First-principles data

We ran DFT (LDA) on Sc<sub>3</sub>NiPtCu<sub>3</sub> (P-62c) and found that its average DOS within approximately ±0.4 eV of the Fermi level is 0.729 states/eV per atom. We ran DFT-r2SCAN on Bi substituting for S (site 2 of 3) in La3CuGeS7 (P63) (1 in 14) and found that its lattice constant a is 10.48 angstrom, its cell parameter along the c axis is 6.033 angstrom, its mean dopant–nearest-neighbour distance is 2.582 angstrom and its lattice volume change on a per-atom basis is 3.757 %. We ran r²SCAN+rVV10 on F substituting for O (next to 1 Fe and 3 Ti) in FeTi2O5 (Cmcm) (1 in 30) and found that its total spin moment m<sub>s</sub> of the cell is 25 Bohr magnetons and its maximum site-projected spin moment is 3.542 Bohr magnetons. When Ni<sub>7</sub>In<sub>3</sub> (C2/m) is calculated with OFR2, the calculated energy gap is 0.00 eV. When Zr substituting for La in NaLaFeWO6 (P21) (1 in 4) is calculated with optB88-vdW (remark: doubtful: it includes the strain energy of another functional's geometry), the substitutional energy is 1.55 eV. When a neutral Cd-on-Ni antisite in Rb2CdNiF6 (Fm-3m) (40-atom cell) is calculated with GW (G₀W₀@r²SCAN) (remark: not the ground state; doubtful), the calculated widest band gap in the vicinity of the Fermi level is 5.530 eV and the calculated gap between the highest occupied and lowest unoccupied levels is 5.530 eV. When the (100) surface of B3N2As (I-4m2) (4.2 Å film) is calculated with DFT-HSE06 (remark: doubtful: the run may have ended in a false, metastable or unconverged electronic or spin state), the calculated energy gap is 0.00 eV. We ran MS0 on the neutral lanthanum vacancy in LaRu<sub>2</sub>GeN (Cmcm) (cell size N<sub>atoms</sub> = 30) and found that its average DOS within approximately ±0.4 eV of the Fermi level is 0.579 states/eV per atom. We ran DFT (LDA) on silicon substituting for antimony in In<sub>4</sub>P<sub>2</sub>AsSb (P-4m2) (substitution level 1/4) and found that its calculated gap between the highest occupied and lowest unoccupied levels is 0.000 eV. When the LaSc<sub>2</sub>Ni(110) surface (P4/mmm) (9.2 Å thick film) is calculated with DFT-HSE06, the average DOS within approximately ±0.2 eV of the Fermi level is 0.762 states/eV per atom. When Sc4PN3 (Pm-3m) is calculated with DFT-r2SCAN, the crystal density is 3.915 g/cc, the average nearest-neighbor distance is 2.376 angstrom, the lattice constant a is 4.751 angstrom, the mean nearest-neighbour (NN) distance of nitrogen for a coordination number of 6 is 2.376 angstrom and the mean nearest-neighbour (NN) distance of phosphorus for a coordination number of 6 is 2.376 angstrom. When La<sub>2</sub>LuScO<sub>6</sub> (P-6m2) is calculated with DFT-PBEsol, the average volume per atom is 15.3 Å³/atom. When Zn substituting for Al (next to 4 Co and 4 Ti) in TiTaCo2Al4 (P4mm) (25% Zn) is calculated with PBEsol+DMFT, the highest long-lived on-site d-electron moment in the paramagnetic (PM) phase is 0.242 Bohr magnetons and the largest unscreened (instantaneous) d-shell local moment is 1.661 Bohr magnetons. We ran MS1 on ScRuIn (P-62m) and found that its average DOS within approximately ±0.2 eV of the Fermi level is 0.756 states/eV per atom. When platinum substituting for gallium in chalcopyrite copper gallium disulfide (I-42d) (substitution level 1/8) is calculated with DFT-r2SCAN (remark: doubtful: the moment doesn't fit the electron count, so bands are partly filled on this k-mesh), the total spin moment m<sub>s</sub> of the cell is 1.593 Bohr magnetons and the maximum site-projected spin moment is 0.487 Bohr magnetons. When cubic potassium tantalum oxide is calculated with DFT (LDA), the calculated energy gap is 2.00 eV. As measured, it has a band gap of 3.4 eV. We ran HSE12s on the (001) surface of PbPo (Fm-3m) (16.4 Å film) and found that its calculated lowest direct bandgap is 0.706 eV. We ran DFT-r2SCAN on Ti5FeN6 (C2/m) (remark: not the ground state) and found that its magnetic moment is 0.35 μB per atom. We ran r²SCAN+D4 on Sr<sub>4</sub>O<sub>2</sub>TeSe (Amm2) (remark: doubtful: it includes the strain energy of another functional's geometry) and found that its alloy formation enthalpy from the Cmcm parent compounds Sr<sub>2</sub>OTe and Sr<sub>2</sub>OSe is 8.404 meV/atom. We ran DFT-r2SCAN on a neutral hydrogen interstitial in TiTaAl<sub>4</sub> (Cmcm) (cell size N<sub>atoms</sub> = 36) and found that its max. displacement of host atoms is 0.067 angstrom. We ran vdW-DF3-opt1 on the (110) surface of Ni3Bi2Te2 (C2/m) (11.3 Å film) and found that its work function φ is 4.57 eV. When the Cs<sub>2</sub>CuAuI<sub>6</sub>(100) surface (I4/mmm) (4.0 Å thick film) is calculated with r²SCAN+D4 (remark: doubtful: it includes the strain energy of another functional's geometry), the surface energy per unit area is 0.16 J m⁻². We ran DFT (LDA) on the PdAu<sub>4</sub>In(100) surface (C2/m) (17.4 Å thick film) (remark: doubtful: it includes the strain energy of another functional's geometry) and found that its surface energy per unit area is 1.64 J m⁻². We ran r²SCAN+D3(BJ) on the neutral niobium vacancy in NbTeBr<sub>3</sub> (P2/c) (relative to the pure elements, supercell of 40 atoms) and found that its defect formation energy is 3.91 eV. We ran DFT-r2SCAN on a neutral Mn-on-Te antisite (7-fold site) in K6MnTe4 (P63mc) (44-atom cell) and found that its max. displacement of host atoms is 0.372 angstrom. We ran DFT-r2SCAN on the CoNiCu<sub>4</sub>(010) surface (Cm) (3.7 Å thick film) (remark: doubtful) and found that its spin polarisation in the vicinity of the Fermi level is -35.19 %. When HgZn<sub>4</sub>Te<sub>5</sub> (Imm2) is calculated with vdW-DF3-opt1, the calculated energy gap is 0.50 eV. We ran DFT-HSE06 on antimony substituting for bismuth in Bi<sub>6</sub>TeO<sub>12</sub> (R-3) (substitution level 1/12) and found that its substitutional energy is -0.20 eV. We ran PET-OMAD-S (machine-learned potential) on Ru<sub>2</sub>Si (C2/m) and found that its average volume per atom is 12.8 Å³/atom. We ran DFT-PBEsol on Zr3MoV2Si3 (Amm2) and found that its average DOS within approximately ±0.4 eV of the Fermi level is 0.847 states/eV per atom, its spin polarisation in the vicinity of the Fermi level is 19.67 % and its maximum site-projected spin moment is 0.976 Bohr magnetons. We ran DFT-r2SCAN on the Sc<sub>3</sub>Zn<sub>4</sub>Al<sub>2</sub>(001) surface (C2/m) (21.8 Å thick film) and found that its work function φ is 3.82 eV. We ran DFT-r2SCAN on a neutral native germanium interstitial in Sn<sub>3</sub>GeO<sub>8</sub> (Cm) (relative to the pure elements, supercell of 36 atoms) (remark: doubtful: a label or description may not fit the structure that was computed) and found that its defect formation energy is 1.58 eV.